Computed values

lone H2S molecule on free-standing monolayer 1H-MoS2 with a hole of one ring made by removing three Mo and three S columns
functional: r2SCAN+rVV10
remark: r2SCAN+rVV10 missed its lab check on the few such cases measured; the empty sheet may be in a higher spin state; one such state, which may not be the lowest
dissociative adsorption energy E_ads,diss, referenced to the gas-phase molecule: -2.69 eV

one O2 molecule on free-standing graphene containing a divacancy with 4 N atoms substituted at its rim
functional: r2SCAN+rVV10
remark: r2SCAN+rVV10 missed its lab check on the few such cases measured; one such state, which may not be the lowest
dissociative adsorption energy E_ads,diss, referenced to the gas-phase molecule: -0.059 eV

one N2 molecule on free-standing monolayer h-BN with a four-atom pore (one N and its three nearest neighbours) whose 6 edge atoms are each terminated by one H
functional: rev-vdW-DF2 on r2SCAN+rVV10 geometries
remark: r2SCAN+rVV10 missed its lab check on the few such cases measured; partly strain, at r2SCAN+rVV10's lattice constant
energy of the penetration transition state with respect to the free gas: 1.36 eV
ΔE‡ for passage through the sheet from the physisorption well: 1.51 eV